First-principles data

| formula | system | functional | remark | elastic constant C44 [GPa] | elastic constant C55 [GPa] | elastic constant C66 [GPa] |
|---|---|---|---|---|---|---|
| polar orthorhombic (Pca21) Hf0.5Zr0.5O2 with N on 3.12% of the anion sites and F on 3.12% of the anion sites | stress-free, one quasi-random Hf16Zr16O60N2F2 cell, single domain, axis 1 the long one and 3 along the polarization as counted from fluorite | DFT (r2SCAN) | not checked against measurements | 88 | 86 | 124 |
| polar orthorhombic (Pca21) Hf0.5Zr0.5O2 with Y on 6.25% of the cation sites and Cl on 3.12% of the anion sites | stress-free, one quasi-random Hf15Zr15Y2O62Cl2 cell, single domain, axis 1 the long one and 3 along the polarization as counted from fluorite | DFT (r2SCAN) | not checked against measurements | 84 | 82 | 116 |
| vacancy-compensated Pr-doped Pca2₁ Hf<sub>0.5</sub>Zr<sub>0.5</sub>O<sub>2</sub>, Pr on 6.25% of cation sites and vacancies on 1.56% of O sites | zero external stress, one Hf<sub>15</sub>Zr<sub>15</sub>Pr<sub>2</sub>O<sub>63</sub> SQS supercell, one domain, index 1 for the long axis and 3 for the polar axis, pointing along P relative to fluorite | DFT (LDA) | not checked against measurements | 86 | 84 | 118 |
| polar o-ZrO<sub>2</sub> co-doped with cation-site Y (3.12%) and anion-site H (1.56%) | zero external stress, one Zr<sub>31</sub>YO<sub>63</sub>H SQS supercell, one domain, index 1 for the long axis and 3 for the polar axis, pointing along P relative to fluorite | r2SCAN+rVV10 | not checked against measurements | 86 | 87 | 122 |
| vacancy-compensated Ba-doped Pca2₁ HfO<sub>2</sub>, Ba on 6.25% of cation sites and vacancies on 3.12% of O sites | one Hf<sub>30</sub>Ba<sub>2</sub>O<sub>62</sub> quasi-random supercell as a single-domain (111) film, equibiaxial strain of -2%, Voigt axes set with 1 on the long axis and 3 on the polarization vector counted from the fluorite structure | DFT (r2SCAN) | not checked against measurements | 90 | 77 | 104 |
| polar o-ZrO<sub>2</sub> co-doped with cation-site La (6.25%) and anion-site Cl (3.12%) | zero external stress, one Zr<sub>30</sub>La<sub>2</sub>O<sub>62</sub>Cl<sub>2</sub> SQS supercell, one domain, index 1 for the long axis and 3 for the polar axis, pointing along P relative to fluorite | r2SCAN+rVV10 | not checked against measurements | 80 | 82 | 108 |
| polar orthorhombic (Pca21) ZrO2 with N on 3.12% of the anion sites and Cl on 3.12% of the anion sites | stress-free, Zr32O60N2Cl2 cell, single domain, axis 1 the long one and 3 along the polarization as counted from fluorite | DFT (LDA) | not checked against measurements | 81 | 89 | 122 |
| Pca21-phase HfO<sub>2</sub> doped with 6.25% Y and 3.12% Ce (cation-site basis) and containing 1.56% compensating O vacancies (O-site basis) | zero external stress, one Hf<sub>29</sub>Y<sub>2</sub>CeO<sub>63</sub> SQS supercell, one domain, index 1 for the long axis and 3 for the polar axis, pointing along P relative to fluorite | DFT (LDA) | not checked against measurements | 87 | 88 | 121 |
| Sc/V co-substituted Pca2₁ HfO<sub>2</sub> (Sc on 3.12% of cation sites, V on 3.12% of cation sites) | zero external stress, one Hf<sub>30</sub>ScVO<sub>64</sub> SQS supercell, one domain, index 1 for the long axis and 3 for the polar axis, pointing along P relative to fluorite | DFT (PBEsol) | not checked against measurements | 84 | 81 | 120 |
| La/W co-substituted Pca2₁ ZrO<sub>2</sub> (La on 12.5% of cation sites, W on 6.25% of cation sites) | zero external stress, one Zr<sub>26</sub>La<sub>4</sub>W<sub>2</sub>O<sub>64</sub> SQS supercell, one domain, index 1 for the long axis and 3 for the polar axis, pointing along P relative to fluorite | hybrid DFT (HSE06) | not checked against measurements | 66 | 46 | 82 |
| polar orthorhombic (Pca21) HfO2 with N on 3.12% of the anion sites and H on 3.12% of the anion sites | stress-free, Hf32O60N2H2 cell, single domain, axis 1 the long one and 3 along the polarization as counted from fluorite | DFT (r2SCAN) | not checked against measurements | 91 | 90 | 130 |
| Si/Sn co-substituted Pca2₁ ZrO<sub>2</sub> (Si on 3.12% of cation sites, Sn on 3.12% of cation sites) | zero external stress, one Zr<sub>30</sub>SiSnO<sub>64</sub> SQS supercell, one domain, index 1 for the long axis and 3 for the polar axis, pointing along P relative to fluorite | DFT (PBEsol) | not checked against measurements | 71 | 64 | 96 |